crystal	symmetry	functional	vibrational free energy (50 K) [meV/atom]	vibrational free energy (100 K) [meV/atom]	vibrational free energy (200 K) [meV/atom]	vibrational free energy (298 K) [meV/atom]	vibrational free energy (600 K) [meV/atom]	vibrational free energy (1000 K) [meV/atom]
Hf2N2S	P-3m1	r2SCAN	62	60	49	30	-65	-247
FePt3O8	P63mc, hexagonal	r2SCAN	73	71	64	50	-28	-187
NaLiBeF4	Pnma, orthorhombic	r2SCAN	66	64	55	38	-51	-224
gallium(III) selenide	I41md, tetragonal	r²SCAN+rVV10	29	23	1	-33	-178	-430
ordered Hg0.125Cd0.875Te	F-43m, cubic	r²SCAN+rVV10	16	7	-26	-71	-253	-554
Sr(OH)2·H2O	Pmc21	r²SCAN+rVV10	180	179	171	159	93	-38
Pt5Al3	Pbam, orthorhombic	r2SCAN	31	26	5	-26	-166	-410
Ni2VAl	Fm-3m, cubic	r2SCAN	36	33	16	-12	-138	-363
calcium fluoride phosphate	P63/m, hexagonal	r2SCAN	81	80	71	55	-26	-186
BeCdGe2P4	I-4	r2SCAN	50	48	36	14	-90	-285
cubic cadmium peroxide	-	r2SCAN	58	55	43	22	-80	-270
chromium(III) tetraphosphate	P21/c, monoclinic	r²SCAN+U	101	100	94	82	18	-118